Simulation summary

rev-vdW-DF2//r²SCAN+rVV10 gives Hf(NMe2)4 adsorbed on Ge(110), with one H on each top Ge atom (adsorbed without dissociation, 0.74/nm²) (remark: not checked against measurements) an electronic adsorption energy ΔE$_{ads}$, exothermic negative of -0.54 eV.
PBEsol on rescaled r²SCAN geometries predicts that a free-standing 0.62 nm thick (111) film of NiSi2 (space group Fm-3m) (6 atomic layers, both faces Si-terminated and cut 0.78 Å above the next Ni layer, with 8 H atoms/nm² adsorbed in an ordered layer on the top face, 300 K, current along [10-1]) (remark: not checked against measurements) has a ratio of electrical conductivity to that of the bulk for a common constant relaxation time of 0.639.
B3LYP-D4/C-PCM with no outer waters gives aqueous [Ni(C3H4N2)2(OH)(H2O)3]⁺ (octahedral, triplet, ligand bound by 2 ring N, protonated at ring N ×2; ligand, in any protonation state: pyrazole) a bond distance between the nickel centre and the N donor in the ligand ring of 2.065 Å, a Ni–O distance to the hydroxido ligand of 2.043 Å, a shortest Ni–O$_w$ bond distance of 2.148 Å and a longest Ni–water bond distance of 2.156 Å.
r²SCAN+rVV10 gives NH$_2$ on Si(111) terminated by one F atom per surface Si atom (adsorbed without dissociation, 0.87/nm²) (remark: an idealized termination) a vacuum energy level shift on adsorption of -0.62 eV and an absolute net spin population of the adsorbate from Hirshfeld analysis of 0.14 Bohr magnetons.
rev-vdW-DF2 predicts that the band of the O-H stretch of OH bonded to two Hf (one mode per cell) at the reacting site after the step O-H* + MoO2Cl2 → O-MoO2Cl* + HCl on amorphous HfO$_2$ with 6.7 OH/nm² (computational cell 1.2 nm² in area) (remark: one small patch, and a learned potential made the glass; the product may have lower forms) has a mean bond distance of the stretching bonds of 0.973 Å.
HISS predicts that Si on C's site near the interface of nitrided SiO2 on the polar faces of 4H-SiC (0.4 Å into the 4H-SiC from interface 2, the C face, (000-1), of 4H-SiC against nitrided SiO2, at a site bonded to 1 O + 3 Si) (remark: one site in one model; includes a wider rearrangement of the stack; not converged with the cell's size; the same calculation in HSE06 missed its lab check) has an effective correlation energy U_eff at charge state +1 of 0.17 eV.
rev-vdW-DF2//r²SCAN+rVV10 predicts that the etch step SF6(g) → 2 F (each on 2 Ni) + SF4 (on 2 Ni), where the SF4 is held only through its F, with no bond from its S to the surface (SF6 breaking its S-F bond) on clean Ni(100) surface (periodic surface cell, 0.96 nm² in area) (remark: not checked against measurements) has an adsorption energy of the unreacted molecule (negative = exothermic) of -0.18 eV and a reaction energy with the separated reactants as the zero of energy of -2.60 eV.
HSE06 on r²SCAN geometries gives AlAs (space group F$\bar{4}$3m) (relaxed [100] tensile loading at a fixed hydrostatic pressure of −2 GPa, stress and strain measured from equilibrium at that pressure) (remark: on a coarse k-mesh that may miss the band edges) an E$_g$ at the highest stress reached with r2SCAN of 0.00 eV.
PBEsol on HSE06 geometries gives Rh at the Zr position in monoclinic ZrO$_2$ (defect charge 0, electron spin 1/2, point symmetry ~C1) a net spin magnetization summed over all O sites of 0.40 electrons, a net spin magnetization summed over all Rh sites of 0.59 electrons and a net spin magnetization summed over all Zr sites of 0.01 electrons.
DFT-r2SCAN gives an O atom (bonded to 1 In and 2 Ga; 3.95 Å from the defect) at an O vacancy with two H 2.2 and 4.7 Å away (charge +2; as one H on metal and a hydroxyl; the missing O was bonded to 2 In, 1 Ga and 1 Zn; the metals nearest to the vacant site are Zn at 2.0 Å, Ga at 2.1 Å, In at 2.5 Å, In at 2.9 Å and Ga at 3.2 Å) in amorphous indium gallium zinc oxide with an atomic ratio of In:Ga:Zn = 1:2:1 (remark: not checked against measurements; a learned potential made the glass; without the cell's charged background, about 0.2 eV higher per unit of positive charge; with the core hole its sign may differ) an initial-state contribution to the O 1s binding energy shift from the average over O atoms in the defect-free film of 0.32 eV and a change in the atom's initial-state O 1s binding energy on introducing the defect of -0.09 eV.
r²SCAN ΔSCF on r²SCAN+rVV10 geometries predicts that an O atom (bonded to N, and to Cu of the surface) of intact adsorbed Co(CO)3(NO) on clean Cu(111) surface (adsorbed at an areal density of 1.14/nm²) (remark: its lab check passed, but had no case like this) has an O 1s BE (vs. E$_F$, one-point calibration to experiment) of 530.29 eV.
RPBE gives a dangling bond on an As atom bonded to two Ga and one As, near the interface of Al$_2$O$_3$ deposited on the As-terminated GaAs(001) surface (1.6 Å into the GaAs from interface 2, the lower As-terminated (001) face of GaAs against Al2O3, total charge 0, reaction: As• + NH3 → As-NH2 + H) (remark: one path at one site in one model; the released atom ends up bonded, not free; an end point may not be fully relaxed; the bonds that change differ from those named; more than one step, with one saddle converged; not checked against measurements) a reverse barrier of 0.81 eV.
r²SCAN molecular dynamics gives the recoil ejection of Si(NH2) from the surface of rearranged form of α-cristobalite SiO2(101) with NH2 (1.63 nm² cell, 0 K, one simulation of a 25.7 eV kick along the outward normal to the whole Si(NH$_2$) unit, which is anchored by 3 Si-O bonds and whose Si sits 2.35 Å below the top atom) a peak restoring force on the Si(NH$_2$) group of 12.17 eV/Å, a vertical displacement of Si(NH$_2$) at maximum force of 1.02 Å, an ejection angle from the surface normal as the Si(NH$_2$) clears the surface of 26 deg, a surface-parallel component of the Si(NH$_2$) translational energy at escape of 0.84 eV, a rotational and vibrational kinetic energy of Si(NH$_2$) on leaving the surface of 1.29 eV and a kinetic energy E$_k$ of the slab as the Si(NH$_2$) comes free of the surface of 1.42 eV.
rev-vdW-DF2 predicts that CH$_2$C(CH$_2$)NH* → CH$_2$C(CH$_2$)N* + H* on the Al-terminated NiAl(100) surface has a N-H bond length in the transition state (breaking bond) of 1.45 Å, an imaginary frequency of the transition state (magnitude, rigid slab) of 1600 cm-1, a net Bader charge of the adsorbate at the transition state of -2.26 e and a ZPE correction to the forward barrier of -0.21 eV.
HSE06 on r²SCAN geometries predicts that an In atom (bonded to 4 O and 2 H; to 5 O without the defect; 1.93 Å from the defect) at an O vacancy holding two H (charge 0; as two H on metals; the missing O was bonded to 3 In; nearest metals In at 2.1 Å, In at 2.2 Å, In at 2.2 Å, In at 3.0 Å and In at 3.4 Å) in amorphous indium gallium zinc oxide with an atomic ratio of In:Ga:Zn = 4:1:1 (remark: such values missed their lab check, which had only other elements; a learned potential made the glass) has a ¹¹⁵In quadrupolar coupling constant C_Q of 312 MHz.
r²SCAN on HSE06 geometries gives Te at the O position in cubic In$_2$O$_3$ (defect charge +1, electron spin 1/2, point symmetry ~C1) (remark: this charge is never the stable one) a net spin magnetization summed over all In sites of 0.13 electrons, a net spin magnetization summed over all O sites of 0.53 electrons and a net spin magnetization summed over all Te sites of 0.34 electrons.
ωB97M-V//r²SCAN+rVV10 gives the ligand transfer F* + SiHCl(CH3)2 → Cl* + SiHF(CH3)2, which hands Cl to a top Pb atom (originally bonded to 7 F) on (111) surface of β-PbF$_2$ (periodic surface cell, 1.35 nm² in area) (remark: not checked against measurements; may include a rearrangement of the surface; other bonds change too) an E$_{rxn}$, isolated reactants to isolated products of -0.82 eV and an E$_{des}$ of the gaseous product of 0.42 eV.
DFT-PBEsol predicts that random substitution of rhodium by molybdenum in Rh (space group Fm$\bar{3}$m) (concentration of 12.0 per 100 host sites) has an electronic density of states at the Fermi energy, N(E$_F$) of 1.1 states/(eV atom).
HSE06 (partly with r²SCAN force constants) + T-matrix and Boltzmann transport gives B in an interstitial position in wurtzite ZnO (space group P6$_3$mc) (q = +3, defect density 1×10²⁰ cm⁻³, without phonon-carrier scattering) (remark: the same calculation in r2SCAN missed its lab check on dopants that give free carriers; the defect's scattering is probably a little low; the longest shear waves are probably too slow; rough, as an atom is too loosely held to be harmonic) an average phonon-defect relaxation rate 1/τ at 0.5 THz, force-constant change only of 0.47 ns⁻¹ and an average phonon-defect relaxation rate 1/τ at 1 THz, force-constant change only of 170 ns⁻¹.
DD-PBE0 on HSE06 geometries gives Ag in an interstitial position in β-Si$_3$N$_4$ (space group P6$_3$/m) (charge -2, spin 1/2, about Cs symmetry, nucleus: N with 3 Si at 1.69 to 1.83 Å, 1.83 Å from the atom with the most spin, mean of 2 alike) (remark: this charge is never the stable one) a ¹⁴N isotropic hyperfine coupling constant of 8.93 MHz, a ¹⁴N anisotropic hyperfine constant b (A∥ = a + 2b) of 1.24 MHz, a C$_Q$(¹⁴N) of -2.00 MHz and a spin-up minus spin-down electron count in the atom's Voronoi cell of 0.030 electrons.
optB88-vdW on rev-vdW-DF2 geometries gives an ordered monolayer of the carboxylic acid C7H5F9O2 (R-COOH → RCOO* + ½ H2, R = 1H,1H,2H,2H-perfluorohexyl) on bare Ru(0001) (2.27 molecules per nm², 1 per cell) (remark: this kind of calculation missed its lab check; such changes were mostly too negative; noisy by about 0.05 eV) a Φ$_{coated}$ − Φ$_{uncoated}$ of -0.72 eV.
harmonic transition-state theory on rev-vdW-DF2 predicts that CH$_3$CH$_2$OH* + Cl* → CH$_3$CH$_2$O* + HCl* over Ir(111) at an Cl precoverage of 7.8 per nm² (slab area 1.03 × 10⁻¹⁴ cm² per cell) (remark: this method missed its lab check on clean surfaces' barriers; the layer rearranges into a higher form than its reference, and a lower one may exist; the barrier may be too high, as the path starts above the reactants' lowest state; the search may have missed a lower arrangement of the layer) has a log10(k$_f$/s⁻¹) at 200 °C, per site at unit coverages of 0.0, a log10(k$_f$/s⁻¹) at 300 °C, per site at unit coverages of 2.2, a log10(k$_f$/s⁻¹) at 400 °C, per site at unit coverages of 3.8 and a log10 of the reverse rate coefficient in s⁻¹ per surface site at 300 °C, for unit coverages of the reacting species of 8.4.
HSE06 on r²SCAN geometries gives an O atom (bonded to 2 In and 1 Zn; 3.43 Å from the defect) at an O vacancy with one H 3.5 Å away (charge -1; as H on metal; the missing O was bonded to 2 In and 1 Zn; the metals nearest to the vacant site are In at 1.6 Å, Zn at 1.7 Å, Zn at 1.8 Å, In at 3.6 Å and Zn at 4.0 Å) in amorphous indium gallium zinc oxide with an atomic ratio of In:Ga:Zn = 2:1:2 (remark: such values missed their lab check; a learned potential made the glass; metals trap two of the electrons, and in HSE06 such forms are almost never as stable as charge +1; the sign means little, as η is near 1) a nuclear quadrupole coupling constant C_Q of ¹⁷O of -5.50 MHz.
RPBE//rev-vdW-DF2 gives TiCpCl3 adsorbed on Si-terminated C54-TiSi2(111) precovered with 8.8 Si per nm² (slab area 1.36 × 10⁻¹⁴ cm² per cell) (remark: the same calculation in rev-vdW-DF2 missed its lab check on clean surfaces) an adsorbate binding energy (negative = attractive) of 0.28 eV and a ΔΔE_ads vs. clean surface (positive = weaker binding) of -0.08 eV.
DFT-r2SCAN predicts that an O atom (bonded to 3 Ga; to 2 Ga and 1 Zn without the defect; 3.01 Å from the defect) at an O vacancy (charge +2; the missing O was bonded to 3 Ga; nearest metals Ga at 2.6 Å, Ga at 2.7 Å, Ga at 2.8 Å, Ga at 3.0 Å and Ga at 3.4 Å) in amorphous oxide of Ga and Zn in the atomic ratio 5:1 (remark: such values missed their lab check; a learned potential made the glass) has a nuclear quadrupole coupling constant C_Q of ¹⁷O of 4.44 MHz and an electric field gradient asymmetry parameter of 0.82.
LAK + Landauer transport gives Sc at the Σ13(431)[$\bar{1}$11] symmetric tilt GB in bcc Mo (substitutional at Mo site, 0.99 solute atoms/nm²) (remark: the same calculation in r2SCAN missed its lab check on pure metals' clean boundaries; may not be converged) a change in specific resistance relative to the clean grain boundary of 0.020 fΩ m², an AR of 0.883 fΩ m², an electron reflection coefficient R (mean) of 50.2 % and an area-normalized Landauer conductance of 0.5683 ×10¹⁵ S/m².
DFT-r2SCAN gives the recoil ejection of H from the surface of 2×1 reconstructed Si$_{0.5}$Ge$_{0.5}$(100) surface, each dimer atom bearing one H, with O added at a density of 19.6 per square nanometre (momentum imparted along the outward normal to H lying 0.63 Å below the uppermost atom and held to the surface by 1 H-O bond, 1.22 nm² surface cell at 0 K) a pre-recoil H–O bond distance between the kicked species and the surface of 0.96 Å, an initial Bader charge of the H recoil atom of 0.65 e and a pre-recoil average Bader net charge of the oxygen atoms bonded to it of -1.45 e.
rev-vdW-DF2//r²SCAN+rVV10 gives the reaction O-AlMeCl* + O3 → O-AlCl(OOOMe)* (oxidant's insertion; following O-H* + AlMe2Cl → O-AlMeCl* + CH4; the grafted Al is bonded to one O and two OH of the surface) on hydroxylated α-Al2O3(0001), with 15.3 bridging OH per nm² (1.37 nm² cell) (remark: not checked against measurements; a barrierless path may exist; a higher saddle may lie on the way; one determinant describes ozone poorly; the saddle covers only a later part of the step; the saddle covers only part of the step) a reverse barrier of 2.06 eV.
DFT-r2SCAN gives an O atom (bonded to 1 Ga and 2 Zn; 3.39 Å from the defect) at interstitial H (charge +1; as a hydroxyl; nearest metals Ga at 2.4 Å, Zn at 2.6 Å, Ga at 3.2 Å, Zn at 3.4 Å and Zn at 3.6 Å) in amorphous oxide of Ga and Zn in the atomic ratio 1:1 (remark: not checked against measurements; a learned potential made the glass; includes a lasting rearrangement of the glass; without the cell's charged background, about 0.2 eV higher per unit of positive charge; with the core hole its sign may differ) an initial-state contribution to the O 1s binding energy shift from the average over O atoms in the defect-free film of -0.76 eV and a change in the atom's initial-state O 1s binding energy on introducing the defect of -0.02 eV.
ωB97X-D3(BJ) gives the gas-phase ligand exchange RhH2F4 + SiH4 → RhH3F3 + SiH3F a bond distance d(Si–H) (reactant 2, reacting bond) of 1.48 Å, a BO_Mayer(Si–H) of the reacting bond in reactant 2 of 0.96 and a Hirshfeld charge of the silicon atom in the second reactant of 0.29 e.
LAK on r²SCAN geometries gives an In atom (bonded to 6 O; to 5 O without the defect; 2.66 Å from the defect) at interstitial H (charge +1; as a hydroxyl; nearest metals Ga at 2.6 Å, In at 2.7 Å, In at 2.7 Å, Zn at 3.2 Å and Ga at 3.2 Å) in amorphous indium gallium zinc oxide with an atomic ratio of In:Ga:Zn = 2:3:1 (remark: such values missed their lab check, which had only other elements; a learned potential made the glass; includes a lasting rearrangement of the glass) a ¹¹⁵In quadrupolar coupling constant C_Q of -277 MHz.
DFT-r2SCAN gives Ni$_2$AuSn$_4$ (space group R$\bar{3}$m) (remark: not checked against measurements) a percentage Sn s character of the projected density of states at the Fermi level of 14 % and a Sn p-orbital share of the PDOS at E$_F$ of 43 %.